Simulation summary

| compound | space group | case | theory | E_vac − E_F [eV] |
|---|---|---|---|---|
| Co4Ni5 | I4/mmm | (100) surface, 11.0 Å film | PBEsol | 4.67 |